Pt2Si3 (space group No. 194), neutral silicon vacancy (VSi) (6-fold site), 30-atom simulation cell | PBE | DOS within ~0.4 eV of EF: 0.307 states/eV per atom